DFT results

PBE0-D3(BJ)/SMD//B3LYP-D4 with 12 explicit outer waters run on solution-phase equilibrium HS⁻ + [Cu(H2O)6]²⁺ ⇌ [Cu(HS)(H2O)4]⁺ + 2 H2O (solvent: water), ligand, in any protonation state: sulfide (remark: the same calculation in ωB97M-V/SMD missed its lab check; the method's mean absolute error on like measurements is 2.2 log units) finished: log10 of the association constant at 25 °C = 9.2
LC-ωPBE-D3(BJ)/SMD//B3LYP-D4 with no outer waters run on aqueous complexation of the [Co(NO3)(H2O)5]⁺ cation by the NO3⁻ anion to produce [Co(NO3)2(H2O)3] + 2 H2O, ligand, in any protonation state: nitrate (remark: the same calculation in ωB97M-V/SMD missed its lab check; the method's mean absolute error on like measurements is 8.8 log units) finished: log10 of the association constant at 25 °C = 0.6
ωB97M-V/SMD//B3LYP-D4 with 12 explicit outer waters run on the aqueous equilibrium [Cu(H2O)6]²⁺ + C6H5O7³⁻ ⇌ [Cu(C6H5O7)(H2O)3]⁻ + 3 H2O, ligand, in any protonation state: citrate (remark: this method missed its lab check; the method's mean absolute error on like measurements is 1.8 log units) finished: log10 of the association constant at 25 °C = 13.0, standard Gibbs free energy of reaction at 25 °C = -74.2 kJ mol⁻¹
LC-ωPBE-D3(BJ)/SMD//B3LYP-D4 with no outer waters run on complexation reaction [RuF4(H2O)2] + F⁻ ⇌ [RuF5(H2O)]⁻ + H2O in aqueous solution (remark: the same calculation in ωB97M-V/SMD missed its lab check; the method's mean absolute error on like measurements is 8.8 log units) finished: log10 of the association constant at 25 °C = 15.9
ωB97M-V/C-PCM//B3LYP-D4 with no outer waters run on aqueous-phase reaction of [Cu(H2O)4]⁺ with NO3⁻ giving [Cu(NO3)(H2O)3] + H2O, ligand, in any protonation state: nitrate (remark: the same calculation in ωB97M-V/SMD missed its lab check) finished: log10 of the association constant at 25 °C = 1.6
LC-ωPBE-D3(BJ)/SMD//B3LYP-D4 with no outer waters run on complexation reaction [GaF3(H2O)3] + F⁻ ⇌ [GaF4(H2O)2]⁻ + H2O in aqueous solution (remark: the same calculation in ωB97M-V/SMD missed its lab check; the method's mean absolute error on like measurements is 8.8 log units) finished: log10 of the association constant at 25 °C = 13.9
ωB97M-V/SMD//B3LYP-D4 with no outer waters run on the aqueous equilibrium [Ru(H2O)6]²⁺ + C2H3N3 ⇌ [Ru(C2H3N3)(H2O)5]²⁺ + H2O, ligand, in any protonation state: 1,2,4-triazole (remark: this method missed its lab check; the method's mean absolute error on like measurements is 8.1 log units) finished: log10 of the association constant at 25 °C = 7.1, standard Gibbs free energy of reaction at 25 °C = -40.3 kJ mol⁻¹
ωB97M-V/C-PCM//B3LYP-D4 with no outer waters run on reaction [CoCl(H2O)5]⁺ + Cl⁻ ⇌ [CoCl2(H2O)4] + H2O in aqueous solution (remark: the same calculation in ωB97M-V/SMD missed its lab check) finished: log10 of the association constant at 25 °C = 5.4
ωB97M-V/SMD//B3LYP-D4 with 12 explicit outer waters run on the aqueous equilibrium [Ni(H2O)6]²⁺ + C6H5O7³⁻ ⇌ [Ni(C6H5O7)(H2O)3]⁻ + 3 H2O, ligand, in any protonation state: citrate (remark: this method missed its lab check; the method's mean absolute error on like measurements is 1.8 log units) finished: log10 of the association constant at 25 °C = 12.7, standard Gibbs free energy of reaction at 25 °C = -72.4 kJ mol⁻¹
PBE0-D3(BJ)/SMD//B3LYP-D4 with no outer waters run on ligand substitution [In(H2O)6]³⁺ + CO3²⁻ → [In(HCO3)(OH)(H2O)4]⁺ + H2O in water, ligand, in any protonation state: carbonate (remark: the same calculation in ωB97M-V/SMD missed its lab check; the method's mean absolute error on like measurements is 8.8 log units) finished: log10 of the association constant at 25 °C = 28.1
ωB97M-V/SMD//B3LYP-D4 with 12 explicit outer waters run on formation of [CrF(H2O)5]²⁺ from [Cr(H2O)6]³⁺ and F⁻ in aqueous solution with release of H2O (remark: this method missed its lab check; the method's mean absolute error on like measurements is 1.8 log units) finished: log10 of the association constant at 25 °C = 4.8, standard Gibbs free energy of reaction at 25 °C = -27.2 kJ mol⁻¹
ωB97M-V/SMD//B3LYP-D4 with no outer waters run on reaction [Ru(H2O)6]³⁺ + NCS⁻ ⇌ [Ru(NCS)(H2O)5]²⁺ + H2O in aqueous solution, ligand, in any protonation state: thiocyanate (remark: this method missed its lab check; the method's mean absolute error on like measurements is 8.1 log units) finished: log10 of the association constant at 25 °C = 13.0, standard Gibbs free energy of reaction at 25 °C = -74.3 kJ mol⁻¹
ωB97M-V/SMD//B3LYP-D4 with 12 explicit outer waters run on ligand substitution [Pd(H2O)4]²⁺ + C2H3O2⁻ ⇄ [Pd(C2H3O2)(H2O)3]⁺ + H2O in aqueous medium, ligand, in any protonation state: acetate (remark: this method missed its lab check; the method's mean absolute error on like measurements is 1.8 log units; a structure keeps a stray imaginary mode) finished: log10 of the association constant at 25 °C = 5.8, standard Gibbs free energy of reaction at 25 °C = -33.2 kJ mol⁻¹
DLPNO-CCSD(T)/CBS//B3LYP-D4 plus ωB97M-V/SMD solvation with no outer waters run on ligand substitution [Y(H2O)8]³⁺ + C2H3O2⁻ → [Y(C2H3O2)(H2O)6]²⁺ + 2 H2O in water, ligand, in any protonation state: acetate (remark: the same calculation in ωB97M-V/SMD missed its lab check; the method's mean absolute error on like measurements is 9.5 log units) finished: log10 of the association constant at 25 °C = 9.1
ωB97M-V/SMD//B3LYP-D4 with 12 explicit outer waters plus a DLPNO-CCSD(T) correction found without them run on aqueous-phase displacement of H2O from the [Zn(H2O)6]²⁺ ion by I⁻ to form [ZnI(H2O)5]⁺ (remark: the same calculation in ωB97M-V/SMD missed its lab check; the method's mean absolute error on like measurements is 2.3 log units) finished: log10 of the association constant at 25 °C = 0.0
ωB97M-V/C-PCM//B3LYP-D4 with no outer waters run on the aqueous equilibrium [Au(H2O)4]³⁺ + Br⁻ ⇌ [AuBr(H2O)3]²⁺ + H2O (remark: the same calculation in ωB97M-V/SMD missed its lab check) finished: log10 of the association constant at 25 °C = 34.1
ωB97M-V/C-PCM//B3LYP-D4 with no outer waters run on the aqueous equilibrium [Fe(H2O)6]³⁺ + C2H4O7P2⁴⁻ ⇌ [Fe(C2H5O7P2)(OH)(H2O)3]⁻ + 2 H2O, ligand, in any protonation state: 1-hydroxyethane-1,1-diphosphonate (remark: the same calculation in ωB97M-V/SMD missed its lab check) finished: log10 of the association constant at 25 °C = 83.4
ωB97M-V/SMD//B3LYP-D4 with no outer waters run on the aqueous equilibrium [Fe(H2O)6]³⁺ + F⁻ ⇌ [FeF(H2O)5]²⁺ + H2O (remark: this method missed its lab check; the method's mean absolute error on like measurements is 8.1 log units) finished: log10 of the association constant at 25 °C = 25.4, standard Gibbs free energy of reaction at 25 °C = -145.1 kJ mol⁻¹
ωB97M-V/SMD//B3LYP-D4 with no outer waters run on formation of [CoF(H2O)5]²⁺ from [Co(H2O)6]³⁺ and F⁻ in aqueous solution with release of H2O (remark: this method missed its lab check; the method's mean absolute error on like measurements is 8.1 log units) finished: log10 of the association constant at 25 °C = 22.7, standard Gibbs free energy of reaction at 25 °C = -129.5 kJ mol⁻¹
ωB97M-V/C-PCM//B3LYP-D4 with no outer waters run on aqueous equilibrium [AuCl2]⁻ + Cl⁻ ⇌ [AuCl3]²⁻ (remark: the same calculation in ωB97M-V/SMD missed its lab check) finished: log10 of the association constant at 25 °C = -9.8
ωB97M-V/SMD//B3LYP-D4 with 12 explicit outer waters plus a DLPNO-CCSD(T) correction found without them run on reaction [CdF(H2O)5]⁺ + F⁻ ⇌ [CdF2(H2O)4] + H2O in aqueous solution (remark: the same calculation in ωB97M-V/SMD missed its lab check; the method's mean absolute error on like measurements is 2.3 log units) finished: log10 of the association constant at 25 °C = -1.0
r2SCAN-D4/SMD//B3LYP-D4 with no outer waters run on solution-phase equilibrium C2H4NO2⁻ + [Fe(C2H5NO2)(OH)(H2O)4]²⁺ ⇌ [Fe(C2H4NO2)2(H2O)2]⁺ + 3 H2O (solvent: water), ligand, in any protonation state: glycinate (remark: the same calculation in ωB97M-V/SMD missed its lab check; the method's mean absolute error on like measurements is 8.8 log units) finished: log10 of the association constant at 25 °C = 15.2
r2SCAN-D4/SMD//B3LYP-D4 with 12 explicit outer waters run on complexation reaction [CrCl3(H2O)3] + Cl⁻ ⇌ [CrCl4(H2O)2]⁻ + H2O in aqueous solution (remark: the same calculation in ωB97M-V/SMD missed its lab check; the method's mean absolute error on like measurements is 1.9 log units) finished: log10 of the association constant at 25 °C = -3.6
PBE0-D3(BJ)/SMD//B3LYP-D4 with no outer waters run on reaction of [Pb(NH3)4(H2O)]²⁺ with NH3 in water to give [Pb(NH3)5]²⁺ and H2O (remark: the same calculation in ωB97M-V/SMD missed its lab check; the method's mean absolute error on like measurements is 8.8 log units) finished: log10 of the association constant at 25 °C = 0.4